DFT results

compound; symmetry; theory; result
Ni(ClO4)2 (nickel(II) perchlorate); R-3, No. 148; r2SCAN+rVV10 shifted to the HSE06 gap; "ordinary-ray index of refraction at a wavelength of 589 nm 1.66; refractive index nc at 589 nm 1.68"
KFePt3O8; Cm, No. 8; r2SCAN shifted to the HSE06 gap; "refractive index at 5° from [001] at a wavelength of 589 nm 2.50; refractive index at 589 nm nearly normal to the bc plane 2.62; index of refraction for b-polarized light (589 nm) 2.73"
OsBeSi; I4mm, No. 107; r2SCAN shifted to the HSE06 gap; "ordinary-ray index of refraction at a wavelength of 589 nm 3.97; refractive index nc at 589 nm 4.06"
NH4(HF)7F; P21/c, No. 14; r2SCAN+rVV10 shifted to the HSE06 gap; "RI at 589 nm (close to the ab-plane normal) 1.32; index of refraction for b-polarized light (589 nm) 1.34; refractive index at 589 nm for light polarized at 5° to a 1.34"